Computed values

compound & case & method & electron work function [eV] \\
\hline
MoVS4 & sheet & revPBE & 5.83 \\